Relaxed structures from a DFT study of interstitial Si near the interface of HfO2/SiO2 on Si(001)

They can include metastable forms and reference structures, such as a clean host or a free molecule. Learned potentials proposed many of the starting structures, and made any amorphous part.

A periodic cell (H4Hf33O130Si123, charge +2), relaxed in HSE06:
290
Lattice="10.8885 0 0 0 10.8885 0 1.0762 -0.3654 37.9438" pbc="T T T"
O 2.852 2.726 0.133
O 8.317 8.112 0.188
Si 4.029 3.845 0.316
Si 9.459 9.264 0.288
Si 1.6 1.725 0.431
Si 1.998 7.052 0.415
Si 4.09 9.383 0.426
Si 7.202 6.975 0.509
Si 7.507 1.794 0.593
Si 9.167 3.569 0.623
Si 2.821 0.048 1.624
Si 0.232 8.146 1.564
Si 8.473 0.012 1.727
Si 5.665 2.771 1.668
Si 3.022 5.457 1.738
Si 5.623 8.192 1.742
Si 8.3 5.384 1.803
Si 0.097 2.759 1.851
Si 4.257 1.375 2.983
Si 9.77 6.792 3.004
Si 1.517 9.536 3.006
Si 7.017 9.57 3.049
Si 1.545 4.156 3.074
Si 4.337 6.804 3.134
Si 9.774 1.295 3.194
Si 6.913 4.106 3.158
Si 5.612 0.025 4.38
Si 2.911 2.737 4.373
Si 8.334 2.709 4.43
Si 0.197 5.489 4.438
Si 2.899 8.191 4.381
Si 8.386 8.164 4.365
Si 5.632 5.465 4.535
Si 0.241 10.838 4.495
Si 1.588 1.375 5.782
Si 6.959 1.37 5.768
Si 4.231 4.081 5.792
Si 9.711 4.095 5.765
Si 7.04 6.839 5.798
Si 1.548 6.851 5.771
Si 4.264 9.546 5.755
Si 9.713 9.499 5.786
Si 2.929 0.02 7.149
Si 8.338 0.004 7.09
Si 5.611 2.729 7.127
Si 11.078 2.732 7.114
Si 2.886 5.474 7.113
Si 5.638 8.194 7.12
Si 11.071 8.162 7.15
Si 8.372 5.453 7.152
Si 9.69 1.366 8.45
Si 4.283 1.383 8.514
Si 1.534 4.122 8.466
Si 6.973 4.086 8.476
Si 4.264 6.814 8.464
Si 9.719 6.815 8.523
Si 1.542 9.536 8.482
Si 6.998 9.561 8.474
Si 5.662 0.022 9.848
Si 11.026 -0.009 9.804
Si 8.321 2.708 9.822
Si 2.912 2.791 9.816
Si 5.614 5.452 9.825
Si 2.92 8.18 9.829
Si 8.338 8.202 9.843
Si 11.077 5.447 9.86
Si 1.514 1.393 11.06
Si 4.275 4.118 11.233
Si 9.661 4.085 11.158
Si 1.555 6.828 11.194
Si 6.946 6.844 11.163
Si 4.315 9.532 11.173
Si 9.673 9.559 11.239
Si 6.998 1.361 11.253
Si 2.926 0.086 12.365
Si 11.01 2.661 12.434
Si 8.312 5.497 12.478
Si 11.074 8.19 12.537
Si 5.634 2.735 12.594
Si 2.934 5.523 12.581
Si 5.637 8.173 12.605
Si 8.295 -0.024 12.675
Si 1.499 4.053 13.69
Si 1.622 9.618 13.719
Si 4.251 1.313 13.873
Si 6.973 4.174 13.896
Si 9.682 6.828 13.864
Si 9.712 1.348 13.95
Si 4.214 6.916 14.044
Si 6.959 9.482 14.107
Si 2.597 2.5 15.008
Si 10.894 5.216 15.012
Si 0.512 0.198 15.134
Si 8.642 3.076 15.113
Si 3.253 8.796 15.179
Si 5.064 10.411 15.187
Si 5.833 5.744 15.268
Si 8.179 7.838 15.389
O 1.53 1.397 15.569
O 9.788 4.139 15.636
O 7.01 6.761 15.772
H 0.765 5.861 16.108
O 3.064 3.241 16.387
O 7.9 2.515 16.469
H 5.335 -0.049 16.593
O 11.182 10.281 16.559
O 5.178 5.233 16.692
O 2.499 8.703 16.676
O 8.883 8.109 16.873
Si 1.267 9.375 17.493
Si 2.534 3.305 17.897
Si 7.863 2.886 18.016
O 1.065 4.009 17.988
O 10.013 5.949 17.998
Si 9.769 7.542 18.095
Si 5.211 4.657 18.168
O 11.213 8.241 18.158
O 6.524 3.731 18.389
O 9.274 3.521 18.477
O 2.502 1.859 18.589
O 3.779 4.06 18.635
Si 10.538 4.539 18.587
O 1.88 10.221 18.738
O 7.681 1.498 18.827
O 5.365 5.81 19.338
Si 1.927 0.72 19.546
O 8.989 7.841 19.534
O 11.295 1.201 19.95
O 6.646 10.285 20.021
Si 7.531 0.727 20.188
O 10.812 4.729 20.172
O 8.965 0.403 20.87
O 2.77 0.574 20.92
Si 5.189 5.709 20.909
Si 9.218 7.983 21.115
Si 10.393 1.058 21.247
O 7.993 4.151 21.275
Hf 6.046 8.937 21.293
O 6.836 1.694 21.374
O 5.366 4.093 21.542
O 6.258 6.746 21.499
O 3.717 5.956 21.55
O 10.395 8.902 21.578
Hf 9.929 4.515 21.839
O 9.262 6.538 21.917
Si 6.939 3.244 22.029
O 4.203 8.441 21.97
O 7.885 8.55 21.97
O 10.149 2.441 22.136
O 1.652 7.622 22.14
O 2.679 3.226 22.249
Si 3.155 7.264 22.372
O 11.144 0.264 22.451
Si 4.177 3.561 22.641
O 5.609 10.354 22.612
Hf 2.892 0.927 22.859
O 4.705 2.04 23.008
Hf 0.689 9.13 23.14
O 11.365 4.925 23.206
Hf 7.63 6.734 23.283
O 2.561 9.864 23.382
Hf 6.541 1.018 23.612
O 6.464 5.183 23.81
O 1.554 1.857 23.919
O 8.882 4.855 23.921
O 3.952 4.48 23.962
O 3.442 7.176 24.029
O 5.975 7.748 24.09
Hf 4.527 9.301 24.141
Hf 10.444 1.502 24.168
O 8.413 1.691 24.204
Hf 1.849 3.871 24.252
O 11.473 7.748 24.653
Hf 10.424 5.961 24.838
O 8.782 7.395 24.788
O 10.687 10.507 24.792
Hf 7.432 3.684 24.898
O 3.8 0.398 24.957
O 6.28 10.318 24.979
Hf 5.093 6.067 25.051
O 6.201 2.002 25.294
O 10.987 3.18 25.331
O 1.419 5.492 25.55
O 2.715 3.046 25.982
O 5.622 4.243 26.007
Hf 2.173 7.345 26.003
O 3.759 8.785 25.983
Hf 4.563 2.501 26.346
O 6.735 6.34 26.374
O 3.766 6.09 26.545
O 8.608 9.696 26.595
O 9.801 5.985 26.695
O 1.485 0.792 26.85
O 7.971 3.682 26.85
Hf 8.352 7.555 26.835
Hf 10.524 10.395 26.833
Hf 3.041 10.485 26.834
O 1.298 9.117 26.854
Hf 6.777 10.501 26.884
O 9.964 1.449 26.988
Hf 0.964 2.725 27.239
O 4.78 0.689 27.397
O 6.485 8.725 27.645
Hf 6.571 4.868 27.891
O 7.323 1.08 28.147
O 1.932 6.943 28.076
O 9.999 7.933 28.092
O 5.069 3.266 28.202
O 10.407 3.914 28.235
Hf 8.886 2.491 28.348
O 2.355 3.787 28.358
Hf 3.294 5.567 28.535
O 8.04 6.147 28.572
O 2.816 9.722 28.812
Hf 9.977 5.855 28.851
O 5.223 6.244 28.885
O 10.655 10.345 28.9
Hf 0.859 8.535 29.013
Hf 5.714 1.654 29.372
O 0.985 1.89 29.352
O 7.343 3.451 29.419
Hf 5.77 8.204 29.476
O 5.47 10.44 29.755
O 3.781 1.471 29.903
O 11.14 6.946 30.142
O 9.318 1.878 30.234
Hf 2.418 2.961 30.267
O 2.955 5.093 30.406
O 7.392 8.144 30.421
Hf 3.574 10.322 30.523
Hf 10.932 0.517 30.609
O 9.6 4.684 30.77
O 4.368 8.426 30.873
O 1.011 9.382 30.895
O 5.891 2.5 31.277
Hf 7.99 3.271 31.427
O 2 0.874 31.604
O 1.102 3.695 31.679
Si 10.632 4.515 32.003
Si 7.764 8.388 31.979
O 3.556 3.382 32.087
O 7.09 4.935 32.079
O 9.233 7.839 32.188
Hf 11.228 7.884 32.197
O 9.926 0.099 32.275
O 2.442 7.218 32.31
O 7.529 9.944 32.305
Hf 2.574 5.195 32.524
O 7.867 1.696 32.584
Si 4.875 2.6 32.566
O 11.296 5.826 32.643
O 3.25 9.847 32.684
O 6.543 7.593 32.795
Si 8.453 0.245 32.935
O 4.302 1.117 32.903
Si 2.792 0.486 33.011
O 4.76 5.962 32.963
Hf 4.091 7.962 33.039
O 9.79 3.606 33.075
Si 6.411 5.934 33.125
O 5.47 3.326 33.883
O 11.2 8.739 33.957
O 1.946 0.779 34.307
O 8.276 0.076 34.543
O 2.48 5.213 34.456
O 7.223 5.821 34.517
Si 10.007 3.433 34.76
O 3.444 7.616 34.85
O 11.533 2.874 35.064
O 8.801 2.501 35.23
O 9.278 7.457 35.235
O 3.505 2.525 35.316
O 9.659 4.908 35.29
Si 5.129 2.789 35.417
Si 10.759 8.148 35.397
O 6.216 1.563 35.515
Si 1.976 1.943 35.461
Si 8.51 6.055 35.504
Si 2.457 6.459 35.493
Si 7.827 1.242 35.579
O 11.839 6.991 35.71
O 5.446 3.792 36.648
O 10.811 9.218 36.628
O 1.88 1.248 36.907
O 2.857 5.891 36.944
O 7.874 5.994 36.982
O 8.175 0.794 37.068
H 5.803 9.585 37.149
H 10.699 3.601 37.217
O 4.077 7.888 37.895

A periodic cell (H4Hf33O130Si123, charge +1, net moment 1 μB), relaxed in HSE06:
290
Lattice="10.8885 0 0 0 10.8885 0 1.0762 -0.3654 37.9438" pbc="T T T"
O 2.872 2.718 0.158
O 8.337 8.105 0.224
Si 4.042 3.848 0.32
Si 9.475 9.261 0.305
Si 2.016 7.042 0.415
Si 4.113 9.373 0.418
Si 1.616 1.723 0.455
Si 7.222 6.967 0.534
Si 7.528 1.797 0.601
Si 9.196 3.571 0.629
Si 2.852 0.043 1.621
Si 0.261 8.148 1.567
Si 8.501 0.018 1.735
Si 5.691 2.781 1.669
Si 3.048 5.46 1.744
Si 5.647 8.197 1.749
Si 8.335 5.382 1.816
Si 0.122 2.768 1.869
Si 4.291 1.375 2.978
Si 9.807 6.794 3.007
Si 1.552 9.534 3.003
Si 1.579 4.16 3.082
Si 4.367 6.805 3.134
Si 7.048 9.573 3.051
Si 9.807 1.295 3.198
Si 6.946 4.106 3.162
Si 5.65 0.032 4.378
Si 2.951 2.739 4.37
Si 8.373 2.712 4.426
Si 0.237 5.496 4.441
Si 2.936 8.195 4.377
Si 8.424 8.169 4.362
Si 5.672 5.471 4.531
Si 0.284 10.841 4.488
Si 4.306 9.549 5.747
Si 1.63 1.377 5.775
Si 7.006 1.373 5.759
Si 4.276 4.085 5.784
Si 9.754 4.097 5.756
Si 7.082 6.842 5.792
Si 1.593 6.856 5.766
Si 9.758 9.505 5.777
Si 2.976 0.024 7.137
Si 8.389 0.013 7.078
Si 0.237 2.738 7.102
Si 5.667 2.738 7.111
Si 2.939 5.484 7.102
Si 8.42 5.457 7.139
Si 0.232 8.172 7.138
Si 5.684 8.2 7.109
Si 9.741 1.375 8.439
Si 1.589 4.128 8.443
Si 4.345 1.387 8.485
Si 7.027 4.093 8.466
Si 4.316 6.822 8.458
Si 9.771 6.821 8.5
Si 1.596 9.538 8.472
Si 7.052 9.566 8.453
Si 5.718 0.027 9.822
Si 11.085 0 9.785
Si 8.376 2.719 9.813
Si 2.99 2.805 9.773
Si 5.675 5.463 9.814
Si 11.137 5.46 9.83
Si 2.976 8.189 9.825
Si 8.394 8.207 9.813
Si 1.61 1.4 11.003
Si 9.729 4.107 11.128
Si 7.008 6.861 11.145
Si 7.045 1.364 11.228
Si 4.337 4.124 11.212
Si 1.612 6.826 11.18
Si 4.385 9.54 11.16
Si 9.729 9.557 11.204
Si 3.004 0.108 12.34
Si 11.127 2.688 12.351
Si 8.386 5.525 12.455
Si 11.131 8.197 12.509
Si 8.347 -0.031 12.628
Si 5.688 2.739 12.575
Si 3.003 5.528 12.564
Si 5.704 8.184 12.599
Si 1.578 4.056 13.675
Si 1.698 9.622 13.664
Si 9.828 1.353 13.792
Si 7.043 4.187 13.843
Si 4.302 1.332 13.879
Si 9.743 6.86 13.861
Si 4.277 6.92 14.032
Si 7.023 9.496 14.103
Si 8.774 3.064 14.938
Si 2.63 2.494 15.034
Si 10.971 5.239 14.976
Si 0.55 0.187 15.052
Si 5.896 5.725 15.241
Si 3.3 8.807 15.159
Si 5.119 10.419 15.174
Si 8.229 7.849 15.407
O 1.563 1.368 15.547
O 9.865 4.139 15.538
O 7.058 6.76 15.727
H 0.826 5.862 16.095
O 8.124 2.3 16.211
O 3.059 3.222 16.424
O 11.139 10.218 16.426
H 5.386 -0.048 16.58
O 5.249 5.178 16.641
O 2.51 8.737 16.634
O 8.877 8.098 16.91
Si 1.233 9.377 17.418
Si 7.977 2.608 17.764
Si 2.562 3.362 17.947
O 6.526 3.314 17.971
O 1.1 4.097 18.016
O 9.981 5.912 17.97
Si 5.385 4.455 18.06
Si 9.785 7.509 18.118
O 11.235 8.204 18.089
O 9.271 3.43 18.318
O 7.945 1.129 18.423
O 3.891 4.077 18.607
Si 10.494 4.49 18.561
O 1.767 10.31 18.623
O 2.41 1.947 18.682
O 5.978 5.464 19.209
Si 1.756 0.753 19.524
O 9.076 7.798 19.587
Si 7.426 0.722 19.878
O 11.105 1.178 19.918
O 6.545 10.25 19.896
O 10.66 4.654 20.156
O 6.618 2.035 20.385
Si 6.44 5.298 20.722
O 2.555 0.529 20.897
O 8.716 0.495 20.852
O 7.804 4.573 21.14
Si 10.168 1.089 21.212
Si 9.292 8.021 21.177
Hf 6.101 8.926 21.257
O 6.349 6.734 21.425
O 5.347 4.157 21.472
O 3.449 5.896 21.638
O 10.452 8.979 21.583
Si 6.29 2.628 21.867
Hf 9.795 4.531 21.857
O 9.374 6.608 22.035
O 4.253 8.388 21.962
O 7.928 8.56 21.959
O 9.971 2.5 22.066
O 2.77 3.31 22.146
O 1.681 7.841 22.145
Si 3.861 4.46 22.229
O 4.946 1.765 22.281
Si 3.122 7.299 22.377
O 10.865 0.315 22.455
Hf 3.05 1.177 22.687
O 5.783 10.217 22.691
O 11.322 4.904 23.182
Hf 0.755 9.328 23.151
Hf 7.613 6.682 23.286
O 2.676 10.123 23.44
O 1.525 1.934 23.739
O 6.465 5.123 23.812
Hf 6.276 1.006 23.911
O 3.854 4.644 23.864
O 8.864 4.869 23.912
Hf 10.391 1.566 24.113
O 3.403 7.26 24.053
O 5.937 7.645 24.075
Hf 4.539 9.2 24.07
O 8.389 1.806 24.276
Hf 1.838 3.875 24.258
O 4.25 1.2 24.568
O 11.464 7.869 24.633
Hf 10.397 6.053 24.782
O 8.711 7.418 24.806
O 10.74 10.613 24.835
Hf 7.439 3.574 24.903
Hf 5.067 5.997 25.024
O 6.027 10.149 25.132
O 10.996 3.158 25.348
O 1.369 5.565 25.513
O 6.499 1.682 25.867
O 5.581 4.132 25.933
O 3.58 8.998 25.942
O 2.679 3.114 25.997
Hf 2.127 7.39 26.009
Hf 4.549 2.399 26.234
O 6.656 6.311 26.396
O 3.744 6.164 26.55
O 8.566 9.732 26.577
O 9.778 6.029 26.667
Hf 8.262 7.556 26.839
Hf 10.46 10.42 26.842
O 1.546 0.8 26.882
O 7.94 3.711 26.916
Hf 6.748 10.596 26.921
O 1.191 9.096 26.995
O 9.966 1.464 27.076
Hf 0.934 2.732 27.234
Hf 2.927 10.384 27.221
O 4.637 0.641 27.421
O 6.485 8.749 27.706
Hf 6.504 4.83 27.868
O 1.884 6.955 28.113
O 5.006 3.27 28.207
O 9.861 7.914 28.17
O 10.371 3.91 28.258
O 7.312 1.028 28.358
Hf 8.833 2.495 28.39
O 2.28 3.808 28.387
Hf 3.249 5.576 28.537
O 7.96 6.117 28.578
Hf 9.891 5.83 28.837
O 5.166 6.258 28.912
O 10.592 10.352 28.921
Hf 11.593 8.491 29.083
O 2.701 9.649 29.056
Hf 5.661 1.723 29.377
O 0.957 1.861 29.391
O 7.267 3.439 29.467
Hf 5.778 8.177 29.501
O 5.431 10.43 29.782
O 3.731 1.452 29.959
O 11.048 6.872 30.182
O 9.288 1.907 30.296
Hf 2.376 2.954 30.262
O 2.943 5.086 30.429
O 7.379 8.091 30.488
Hf 10.869 0.502 30.643
Hf 3.646 10.329 30.668
O 9.52 4.659 30.805
O 4.411 8.422 30.967
O 11.657 9.332 30.969
O 5.822 2.503 31.306
Hf 7.929 3.248 31.453
O 1.931 0.798 31.662
O 1.05 3.677 31.67
Si 10.574 4.477 32.009
Si 7.705 8.359 32.047
O 3.475 3.348 32.136
O 7.058 4.918 32.139
Hf 11.141 7.832 32.245
O 9.861 0.125 32.33
O 2.392 7.191 32.327
O 9.156 7.789 32.316
O 7.473 9.919 32.352
Hf 2.504 5.168 32.525
O 7.773 1.68 32.632
Si 4.804 2.572 32.584
O 11.241 5.773 32.682
O 3.207 9.805 32.766
O 4.237 1.071 32.896
O 6.481 7.573 32.868
Si 8.387 0.237 32.968
O 4.72 5.918 33.018
Si 2.719 0.441 33.062
O 9.761 3.559 33.102
Hf 4.055 7.91 33.063
Si 6.369 5.909 33.177
O 5.42 3.278 33.904
O 11.184 8.709 34.001
O 1.908 0.748 34.375
O 2.43 5.187 34.474
O 8.222 0.058 34.581
O 7.185 5.801 34.574
Si 9.975 3.41 34.775
O 3.402 7.591 34.89
O 11.498 2.852 35.105
O 8.77 2.487 35.272
O 9.632 4.886 35.312
O 9.255 7.439 35.292
O 3.472 2.506 35.357
Si 5.095 2.772 35.44
Si 10.743 8.122 35.432
Si 1.942 1.931 35.501
Si 8.488 6.034 35.533
Si 2.424 6.427 35.511
Si 7.794 1.228 35.61
O 6.182 1.55 35.575
O 11.809 6.959 35.774
O 10.809 9.214 36.65
O 5.427 3.798 36.653
O 1.863 1.246 36.956
O 2.85 5.865 36.964
O 7.875 5.971 37.026
O 8.163 0.778 37.098
H 5.827 9.569 37.14
H 10.737 3.619 37.234
O 4.105 7.871 37.898

A periodic cell (H4Hf33O130Si123, charge +1, net moment 1 μB), relaxed in HSE06:
290
Lattice="10.8885 0 0 0 10.8885 0 1.0762 -0.3654 37.9438" pbc="T T T"
O 2.85 2.728 0.161
O 8.312 8.116 0.215
Si 4.028 3.849 0.317
Si 9.458 9.264 0.291
Si 1.596 1.726 0.442
Si 2 7.053 0.406
Si 4.093 9.388 0.432
Si 7.2 6.973 0.515
Si 7.507 1.795 0.595
Si 9.169 3.571 0.63
Si 2.823 0.051 1.631
Si 0.234 8.146 1.563
Si 8.476 0.016 1.732
Si 5.666 2.776 1.671
Si 3.022 5.462 1.738
Si 5.623 8.194 1.749
Si 8.301 5.385 1.811
Si 0.095 2.762 1.863
Si 4.26 1.379 2.988
Si 9.773 6.796 3.007
Si 1.518 9.536 3.009
Si 1.548 4.161 3.078
Si 4.335 6.807 3.138
Si 7.02 9.573 3.053
Si 9.774 1.297 3.203
Si 6.914 4.108 3.165
Si 5.616 0.029 4.385
Si 2.914 2.742 4.377
Si 8.335 2.712 4.438
Si 0.2 5.493 4.443
Si 2.9 8.194 4.386
Si 8.389 8.168 4.369
Si 5.633 5.469 4.539
Si 0.244 10.839 4.499
Si 1.591 1.379 5.786
Si 6.961 1.373 5.775
Si 4.233 4.086 5.798
Si 9.715 4.099 5.77
Si 7.043 6.843 5.802
Si 1.55 6.854 5.777
Si 9.716 9.503 5.791
Si 4.267 9.55 5.76
Si 8.342 0.008 7.096
Si 5.614 2.734 7.132
Si 11.082 2.736 7.118
Si 2.889 5.479 7.12
Si 5.643 8.199 7.125
Si 2.933 0.025 7.153
Si 8.376 5.458 7.156
Si 11.074 8.167 7.156
Si 4.286 1.389 8.52
Si 9.694 1.371 8.455
Si 1.537 4.127 8.472
Si 6.978 4.091 8.482
Si 4.269 6.819 8.469
Si 9.723 6.82 8.528
Si 1.547 9.54 8.487
Si 7.003 9.565 8.48
Si 11.031 -0.004 9.808
Si 8.326 2.713 9.829
Si 2.917 2.797 9.821
Si 5.62 5.457 9.83
Si 2.926 8.186 9.834
Si 8.344 8.206 9.849
Si 5.668 0.03 9.853
Si 11.079 5.451 9.867
Si 1.519 1.399 11.064
Si 4.282 4.124 11.238
Si 9.664 4.09 11.169
Si 1.561 6.832 11.197
Si 6.953 6.848 11.17
Si 4.322 9.538 11.176
Si 9.679 9.564 11.243
Si 7.004 1.368 11.26
Si 2.933 0.094 12.366
Si 11.016 2.665 12.441
Si 8.313 5.501 12.493
Si 11.081 8.194 12.54
Si 5.641 2.744 12.603
Si 2.941 5.529 12.584
Si 5.647 8.182 12.607
Si 8.303 -0.019 12.68
Si 1.509 4.056 13.693
Si 1.63 9.626 13.716
Si 4.257 1.319 13.876
Si 6.971 4.182 13.918
Si 9.691 6.834 13.87
Si 9.717 1.353 13.956
Si 4.223 6.927 14.041
Si 6.971 9.486 14.113
Si 2.607 2.507 15.018
Si 10.906 5.221 15.015
Si 0.519 0.2 15.136
Si 8.646 3.078 15.126
Si 3.264 8.806 15.174
Si 5.075 10.418 15.187
Si 5.827 5.762 15.289
Si 8.196 7.845 15.404
O 1.535 1.401 15.561
O 9.799 4.142 15.624
O 7.021 6.77 15.764
H 0.788 5.866 16.101
O 3.076 3.246 16.391
O 7.915 2.516 16.479
H 5.344 -0.04 16.59
O 11.191 10.275 16.55
O 5.147 5.297 16.709
O 2.512 8.709 16.662
O 8.903 8.111 16.876
Si 1.281 9.374 17.492
Si 2.548 3.318 17.908
Si 7.856 2.912 18.027
O 1.072 4.01 17.977
O 10.025 5.936 17.956
Si 9.79 7.529 18.101
O 11.24 8.223 18.133
Si 5.213 4.717 18.192
O 6.548 3.816 18.348
O 9.286 3.513 18.48
O 2.514 1.868 18.589
O 3.788 4.084 18.634
Si 10.546 4.541 18.591
O 1.896 10.233 18.719
O 7.58 1.546 18.836
O 5.373 5.851 19.362
Si 1.924 0.728 19.541
O 9.036 7.809 19.537
O 11.29 1.187 19.925
O 6.555 10.385 20.122
Si 7.466 0.812 20.23
O 10.829 4.763 20.16
O 8.933 0.495 20.811
O 2.754 0.591 20.917
Si 5.233 5.823 20.941
Si 9.277 7.986 21.12
Si 10.372 1.087 21.221
O 8.025 4.195 21.287
O 6.775 1.796 21.395
O 6.298 6.842 21.535
O 10.486 8.896 21.515
O 5.405 4.189 21.59
O 3.753 6.054 21.568
Hf 6.104 9.182 21.566
Hf 9.966 4.54 21.851
O 9.333 6.552 21.952
O 7.983 8.553 21.981
O 10.204 2.485 22.087
Si 6.962 3.327 22.08
O 4.251 8.518 22.133
O 2.782 3.229 22.215
O 1.703 7.695 22.183
O 11.021 0.251 22.442
Si 3.198 7.331 22.438
O 5.059 -0.17 22.686
Si 4.215 3.695 22.695
Hf 3.092 0.954 22.814
O 11.403 4.939 23.218
Hf 0.692 9.182 23.155
O 4.768 2.265 23.303
Hf 7.647 6.767 23.268
O 2.522 9.98 23.495
Hf 6.553 0.995 23.596
O 1.625 1.838 23.848
O 6.501 5.207 23.81
O 3.874 4.667 23.94
O 8.919 4.851 23.936
Hf 10.498 1.496 24.12
O 3.434 7.245 24.109
O 5.977 7.782 24.083
O 8.488 1.749 24.158
Hf 4.471 9.346 24.227
Hf 1.868 3.848 24.255
O 11.479 7.774 24.669
Hf 10.439 5.986 24.842
O 8.777 7.406 24.809
O 10.718 10.524 24.811
Hf 7.488 3.649 24.887
O 6.281 10.249 24.887
Hf 5.108 6.081 25.046
O 3.833 0.503 25.178
O 11.029 3.158 25.32
O 6.407 1.819 25.461
O 1.409 5.499 25.582
O 5.635 4.163 25.891
O 2.743 3.069 25.983
Hf 2.169 7.35 26.024
O 3.728 8.821 26.064
Hf 4.592 2.378 26.237
O 6.708 6.338 26.392
O 3.787 6.095 26.559
O 8.62 9.715 26.571
O 9.794 6.004 26.7
Hf 8.335 7.569 26.837
Hf 10.528 10.424 26.842
Hf 6.808 10.58 26.797
O 1.481 0.809 26.903
O 7.984 3.7 26.868
O 1.28 9.125 26.911
Hf 3.034 10.499 26.944
O 9.969 1.472 27.015
Hf 0.97 2.746 27.226
O 4.816 0.677 27.49
O 6.483 8.806 27.63
Hf 6.543 4.84 27.849
O 5.065 3.243 28.127
O 1.939 6.954 28.108
O 9.96 7.93 28.126
O 7.356 1.061 28.175
O 10.408 3.925 28.245
Hf 8.887 2.5 28.361
O 2.338 3.794 28.376
Hf 3.297 5.567 28.534
O 8.01 6.127 28.572
Hf 9.945 5.855 28.848
O 5.219 6.256 28.887
O 2.792 9.729 28.901
O 10.631 10.351 28.915
Hf 0.825 8.534 29.036
Hf 5.711 1.666 29.328
O 0.964 1.892 29.386
O 7.303 3.431 29.42
Hf 5.774 8.223 29.447
O 5.483 10.452 29.814
O 3.776 1.48 29.921
O 11.115 6.929 30.161
O 9.295 1.889 30.264
Hf 2.409 2.954 30.265
O 2.977 5.081 30.421
O 7.382 8.142 30.421
Hf 10.912 0.514 30.622
Hf 3.62 10.341 30.569
O 9.565 4.671 30.787
O 4.392 8.421 30.889
O 0.921 9.37 30.927
O 5.864 2.508 31.279
Hf 7.952 3.253 31.419
O 1.984 0.854 31.629
O 1.085 3.699 31.677
Si 10.607 4.501 32.006
Si 7.739 8.386 31.981
O 3.519 3.362 32.123
O 7.089 4.928 32.102
O 9.201 7.827 32.219
Hf 11.192 7.865 32.198
O 9.904 0.119 32.304
O 2.421 7.205 32.304
O 7.51 9.94 32.319
Hf 2.542 5.181 32.512
O 7.828 1.697 32.615
Si 4.854 2.59 32.564
O 11.267 5.809 32.661
O 3.243 9.832 32.71
O 6.524 7.588 32.803
Si 8.428 0.247 32.945
O 4.289 1.101 32.913
Si 2.776 0.47 33.026
O 4.752 5.945 32.978
Hf 4.082 7.941 33.014
O 9.789 3.585 33.094
Si 6.401 5.93 33.132
O 5.454 3.308 33.89
O 11.192 8.727 33.968
O 1.943 0.766 34.334
O 2.465 5.207 34.458
O 7.21 5.823 34.534
O 8.255 0.068 34.558
Si 9.999 3.424 34.764
O 3.438 7.614 34.849
O 11.523 2.866 35.091
O 3.496 2.518 35.346
O 8.799 2.493 35.259
O 9.647 4.896 35.308
O 9.275 7.448 35.263
Si 5.118 2.785 35.419
Si 10.759 8.138 35.402
O 6.207 1.563 35.545
Si 1.967 1.936 35.474
Si 8.501 6.047 35.51
Si 2.457 6.457 35.483
Si 7.817 1.236 35.587
O 11.841 6.989 35.739
O 10.805 9.214 36.637
O 5.436 3.792 36.654
O 1.872 1.246 36.928
O 2.867 5.893 36.941
O 7.87 5.989 36.997
O 8.166 0.786 37.081
H 10.713 3.614 37.233
H 5.811 9.593 37.16
O 4.08 7.895 37.906
